With HSE06@PBE, we obtain for the magnesium cadmium zinc sulfide MgCd3Zn2S6 (P3m1) ([1-100] axis strained uniaxially by -1.5%) a computed E_gap of 2.23 eV.

Calculations on Hf2Ni3Si4 (Cmce) (+3% biaxial strain in the (001) plane, other dimensions held) with r2SCAN meta-GGA yield a mean nearest-neighbour (NN) spacing of 2.441 Å, a minimum distance from Ni to its nearest neighbors of 2.326 Å and a longest Ni bond length in the first coordination shell of 2.882 Å.

Calculations on ScAlN2 (P4/mmm) with r2SCAN meta-GGA yield an atomic volume of 10.0 Å³ per atom.

Calculations on the gallium niobium nitride Ga3Nb3N8 (Pm) (under biaxial strain of -2% in the (100) plane) with PET-MAD-S 1.6 (machine-learned potential) yield an atomic volume of 13.6 Å³ per atom.

With BLYP, we obtain for the Co-Ag-Ni compound Co5Ag6Ni (P3m1) (remark: doubtful: it includes the strain energy of another functional's geometry) a formation energy per atom of 0.33 eV atom⁻¹.

With DFT (PBE), we obtain for Al13Os4 (C2/m) (+0.75% uniaxial strain along [100]) an atomic volume of 15.6 Å³ per atom.

Calculations on the lead silicide Pb2Si (Imm2) ([100] axis strained uniaxially by +0.75%) with r2SCAN meta-GGA yield an electronic density of states near the Fermi level (within about 0.2 eV) of 0.170 states/eV per atom, an elastic strain energy of 0.208 meV per atom and a σ (uniaxial, tension positive) of 0.338 GPa.

Calculations on MgH2 (Pa-3) with DFT-LDA yield a one-third of the trace of the high-frequency dielectric tensor of 4.885, an orientationally averaged refractive index in the long-wavelength limit of 2.210 and a birefringence n∥ − n⊥ relative to the optic axis of 0.000. When MgH2 (P42/mnm) is measured, the refractive index is 1.96 (at 589 nm, greatest principal value).